When Si–Ge oxidation by H2O2(aq) in SiGe modeled as the SiH(GeH3)(SiH3)-GeH3 cluster (3 further explicit waters, etchant at 1 mol/L, multistep oxidation) is calculated with PBE0-D3(BJ)/SMD//B3LYP-D4 (remark: this method missed its lab check; ωB97M-V's barriers for Ge and SiGe are far above those from measured etch rates), the ΔG‡ at 25 °C (maximum rise in G from the reactants or any prior minimum) is 123.6 kJ mol⁻¹ and the log10 of the Eyring rate constant per bond (s⁻¹) at 25 °C and 1 M etchant is -8.9. We ran PBE0-D3(BJ)/SMD//B3LYP-D4 on the reaction of H3O⁺(aq) with the GaN model cluster Ga(OH)2(H2O)-NH2 that hydrolyzes the Ga–N bond (3 further explicit waters, etchant at 1 mol/L, hydrolysis) (remark: this method missed its lab check; the metal has fewer neighbors than in many solids, so may react far more easily than its film; the metal may hold too few waters; ωB97M-V's barriers on metals are below measured ones) and found that its ΔG‡ at 25 °C (maximum rise in G from the reactants or any prior minimum) is 46.2 kJ mol⁻¹ and its log10 of the Eyring rate constant per bond (s⁻¹) at 25 °C and 1 M etchant is 4.7. When neutral Si–N bond hydrolysis in Si(CH2SiH3)(OH)2–NHSiH3 (SiCN cluster model) in water (3 further explicit waters, in pure water, an alternative to the lowest path found, associative path) is calculated with ωB97M-V/C-PCM//B3LYP-D4 (remark: this method missed its lab check; ωB97M-V's Si-N barriers are far below those from measured etch rates), the ΔG‡ at 25 °C (maximum rise in G from the reactants or any prior minimum) is 100.9 kJ mol⁻¹. When the aqueous reaction Si(OH)3-NH2 + H3PO4 + H3O⁺ (Si–N cleavage, silicon nitride cluster model) (3 further explicit waters, etchant at 1 mol/L, its parts already together, associative path) is calculated with ωB97M-V/C-PCM//B3LYP-D4 (remark: this method missed its lab check; ωB97M-V's Si-N barriers are far below those from measured etch rates), the ΔG‡ at 25 °C (maximum rise in G from the reactants or any prior minimum) is 17.6 kJ mol⁻¹ and the log10 of the pseudo-first-order Eyring rate constant per bond in s⁻¹ at 25 °C and 1 mol/L preassociated etchant is 9.7. When the aqueous cleavage of the Si-Si bond of Si(OH)2-Si on an edge of a ten-atom cage cut from silicon and capped with H, as on a (100) face (a cluster model of silicon) by HF (3 further explicit waters, etchant at 1 mol/L, associative path) is calculated with PBE0-D3(BJ)/SMD//B3LYP-D4 (remark: this method missed its lab check; the vibrations don't confirm a saddle), the ΔG‡ at 25 °C (maximum rise in G from the reactants or any prior minimum) is 61.3 kJ mol⁻¹ and the log10 of the Eyring rate constant per bond (s⁻¹) at 25 °C and 1 M etchant is 2.1. When the aqueous cleavage of the Si-O bond of Si(CH3)3-OSi(OH)3 (a cluster model of a silylated oxide or low-k film) by H2O2 (keeping its O-O bond) (3 further explicit waters, etchant at 1 mol/L, associative path) is calculated with PBE0-D3(BJ)/SMD//B3LYP-D4 (remark: this method missed its lab check), the ΔG‡ at 25 °C (maximum rise in G from the reactants or any prior minimum) is 138.1 kJ mol⁻¹ and the log10 of the Eyring rate constant per bond (s⁻¹) at 25 °C and 1 M etchant is -11.4. We ran ωB97M-V/C-PCM//B3LYP-D4 on the aqueous cleavage of the Si-Si bond of Si(OH)2-Si on an edge of a ten-atom cage cut from silicon and capped with H, as on a (100) face (a cluster model of silicon) by water (3 further explicit waters, in pure water, an alternative to the lowest path found, direct path with no adduct) (remark: this method missed its lab check) and found that its ΔG‡ at 25 °C (maximum rise in G from the reactants or any prior minimum) is 83.2 kJ mol⁻¹. We ran ωB97M-V/C-PCM//B3LYP-D4 on the reaction in which peracetic acid oxidizes the Si–Sn bond of the SiGeSn model cluster Si(OH)3–SnH3 in water (3 further explicit waters, etchant at 1 mol/L, multistep oxidation) (remark: this method missed its lab check) and found that its ΔG‡ at 25 °C (maximum rise in G from the reactants or any prior minimum) is 73.0 kJ mol⁻¹ and its log10 of the Eyring rate constant per bond (s⁻¹) at 25 °C and 1 M etchant is 0.0. We ran PBE0-D3(BJ)/SMD//B3LYP-D4 on the aqueous cleavage of the Si-O bond of SiF3-OSi(OSiH3)3 (a cluster model of SiO2) by water (3 further explicit waters, in pure water, associative path) (remark: this method missed its lab check) and found that its ΔG‡ at 25 °C (maximum rise in G from the reactants or any prior minimum) is 38.2 kJ mol⁻¹ and its per-bond log10 TST rate (rate in s⁻¹) in water alone at T = 25 °C is 6.1. When Ga–P oxidation by Br2(aq) in GaP modeled as the Ga(OH)2(H2O)-PH2 cluster (3 further explicit waters, etchant at 1 mol/L, multistep oxidation) is calculated with PBE0-D3(BJ)/SMD//B3LYP-D4 (remark: this method missed its lab check; rough, as its top isn't a saddle; the metal has fewer neighbors than in many solids, so may react far more easily than its film; the metal may hold too few waters; ωB97M-V's barriers on metals are below measured ones), the ΔG‡ at 25 °C (maximum rise in G from the reactants or any prior minimum) is 12.3 kJ mol⁻¹ and the log10 of the Eyring rate constant per bond (s⁻¹) at 25 °C and 1 M etchant is 10.6. We ran ωB97M-V/SMD//B3LYP-D4 on Ge–H oxidation in GeH(SiH3)(OH)–H (SiGe cluster model) by H2O2(aq) (3 further explicit waters, etchant at 1 mol/L, one-step oxidation) (remark: this method missed its lab check; B3LYP-D4 and ωB97M-V disagree, so the saddle may be misplaced; probably too high, as this functional overestimates saddles with a long O-O bond; ωB97M-V's barriers for Ge and SiGe are far above those from measured etch rates) and found that its ΔG‡ at 25 °C (maximum rise in G from the reactants or any prior minimum) is 162.2 kJ mol⁻¹, its log10 of the Eyring rate constant per bond (s⁻¹) at 25 °C and 1 M etchant is -15.6 and its decimal logarithm of the second-order Eyring rate coefficient per bond in dm³ mol⁻¹ s⁻¹ at 25 °C and infinite dilution is -15.6. When Si-O bond breaking by H2O, with assistance from H2SO4, in the water-solvated Si(OSiH3)2(OH)-OSiH3 cluster model of SiO2 (3 further explicit waters, etchant at 1 mol/L, its parts already together, an alternative to the lowest path found, associative path) is calculated with PBE0-D3(BJ)/SMD//B3LYP-D4 (remark: this method missed its lab check), the ΔG‡ at 25 °C (maximum rise in G from the reactants or any prior minimum) is 81.4 kJ mol⁻¹. When the breaking of the silicon-silicon bond in SiH(OH)2-SiH3 (a molecular model of silicon) by HF under aqueous conditions (3 further explicit waters, etchant at 1 mol/L, an alternative to the lowest path found, associative path) is calculated with DLPNO-CCSD(T)/CBS//B3LYP-D4 plus ωB97M-V/SMD solvation (remark: this method missed its lab check), the ΔG‡ at 25 °C (maximum rise in G from the reactants or any prior minimum) is 89.8 kJ mol⁻¹. We ran PBE0-D3(BJ)/SMD//B3LYP-D4 on the attack of H3PO4(aq) that breaks the Si–N bond of SiF3-NHSiH3 (a cluster representing silicon nitride) (3 further explicit waters, etchant at 1 mol/L, associative path) (remark: this method missed its lab check; ωB97M-V's Si-N barriers are far below those from measured etch rates) and found that its ΔG‡ at 25 °C (maximum rise in G from the reactants or any prior minimum) is 42.0 kJ mol⁻¹ and its log10 of the Eyring rate constant per bond (s⁻¹) at 25 °C and 1 M etchant is 5.4. We ran LC-ωPBE-D3(BJ)/SMD//B3LYP-D4 on aqueous In-N scission with HF as the etching species (In(OH)F(H2O)-NHIn(OH)2(H2O) cluster for InN) (3 further explicit waters, etchant at 1 mol/L, a path on which the metal first binds the new group) (remark: this method missed its lab check; the metal has fewer neighbors than in many solids, so may react far more easily than its film; the metal may hold too few waters; ωB97M-V's barriers on metals are below measured ones; forms with a further bridge, which can be much lower, were left out) and found that its ΔG‡ at 25 °C (maximum rise in G from the reactants or any prior minimum) is 61.7 kJ mol⁻¹ and its log10 of the Eyring rate constant per bond (s⁻¹) at 25 °C and 1 M etchant is 2.0. When the aqueous cleavage of the Si-O bond of Si(OH)3-OSiH3 (a cluster model of SiO2) by water (helped by NH4⁺) (3 further explicit waters, etchant at 1 mol/L, associative path) is calculated with r2SCAN-D4/SMD//B3LYP-D4 (remark: this method missed its lab check), the ΔG‡ at 25 °C (maximum rise in G from the reactants or any prior minimum) is 76.9 kJ mol⁻¹ and the log10 of the Eyring rate constant per bond (s⁻¹) at 25 °C and 1 M etchant is -0.7.